Calculated properties

| Crystal | Space group | Method | Remark | Energy of mixing ΔE_mix (reference states: Al2TeSe and Ga2TeSe, both in space group R3m) [meV per atom] |
|---|---|---|---|---|
| AlGa3Te2Se2 | Cm | PBE+D4 | doubtful: it includes the strain energy of another functional's geometry | -6.375 |